First-principles data

Crystal  Symmetry  Functional  Remark  Share of the crystal's semilocal gap that the face keeps [%]
cadmium silicon diphosphide  Pna2_1, No. 33  derived from a search for surface states (r2SCAN)  may differ on a face or cut of like energy  86
Mg5Zn2O7  R-3m  derived from a search for surface states (r2SCAN)  -  86
Ba2(SO4)2·H2O  P2_1/m, No. 11  derived from a search for surface states (r2SCAN)  -  89
MgZnBe2Te4  P2_1, No. 4  derived from a search for surface states (r2SCAN+rVV10)  may differ on a face or cut of like energy  100
MgZn2Be3Te6  Pna2_1, No. 33  derived from a search for surface states (r2SCAN+rVV10)  may differ on a face or cut of like energy  98
AgMgBeAlTe4  I-4, No. 82  derived from a search for surface states (r2SCAN+rVV10)  may differ on a face or cut of like energy  87
BaAl4O7  Pmn2_1, No. 31  derived from a search for surface states (r2SCAN)  a learned potential puts a cut that couldn't be used 0.18 J/m² lower  53
barium metaniobate  Pmma, No. 51  derived from a search for surface states (r2SCAN)  may differ on a face or cut of like energy; the crystal distorts in a learned potential  100
Mg5Zn2AlSbTe7  Pmm2, No. 25  derived from a search for surface states (r2SCAN+rVV10)  -  96
CdBeTe2  I-42d  derived from a search for surface states (r2SCAN)  may differ on a face or cut of like energy  99
YInS2  R-3m, No. 166  derived from a search for surface states (r2SCAN+rVV10)  -  100
SrMg2As2  P-3m1, No. 164  derived from a search for surface states (r2SCAN)  -  100
Ba2Ge3SiO10  C2/m, No. 12  derived from a search for surface states (r2SCAN)  -  100
BaAgTeF  P4/nmm  derived from a search for surface states (r2SCAN+rVV10)  -  84
LuYO3  R-3, No. 148  derived from a search for surface states (r2SCAN)  -  77
zinc-blende aluminium arsenide  -  derived from a search for surface states (r2SCAN)  -  73